Calculated properties

Calculations on one triplet O2 molecule in amorphous GeO2 (at one cell's lowest site, centred 2.96 Å from the nearest atom of the undisturbed glass, closest contact O to O 2.95 Å, at rest) with r2SCAN+rVV10 (remark: a learned potential made the glass; the search can miss sites where the gas takes an electron or reacts) yield an ω$_{harm}$ of the guest (highest mode, fixed host) of 1630 cm^-1, an ω$_{harm}$ of the guest (2nd highest mode, fixed host) of 100 cm^-1, a harmonic wavenumber ν̃ of the 3rd highest guest mode in a rigid glass matrix of 90 cm^-1, a rigid-host harmonic frequency ω of guest mode 4 (in descending order of frequency) of 80 cm^-1, a rigid-host harmonic frequency ω of guest mode 5 (in descending order of frequency) of 60 cm^-1 and a rigid-host harmonic frequency ω of guest mode 6 (in descending order of frequency) of 40 cm^-1.
Calculations on one NH3 molecule in amorphous phase of As$_2$Se$_3$ (transition state with closest guest–host pair H···Se at 2.57 Å, in one cell's bottleneck centred 2.03 Å from the nearest atom of the glass without the guest) with r2SCAN+rVV10 (remark: a learned potential made the glass; a lower path may be missing) yield a rigid-host harmonic frequency ω of guest mode 7 (in descending order of frequency) of 360 cm^-1, a rigid-host harmonic frequency ω of guest mode 8 (in descending order of frequency) of 280 cm^-1, a rigid-host harmonic frequency ω of guest mode 9 (in descending order of frequency) of 230 cm^-1, a rigid-host harmonic frequency ω of guest mode 10 (in descending order of frequency) of 200 cm^-1 and a rigid-host harmonic frequency ω of guest mode 11 (in descending order of frequency) of 120 cm^-1.